Simulation summary

DFT-PBEsol predicts that an oxygen-on-nitrogen substitution in manganese gallium nitride in R3̄m, No. 166 (1 of 7 replaced) has a total magnetic moment per cell of 19.17 μ_B and a largest atomic spin magnetic moment of 0.891 μ_B.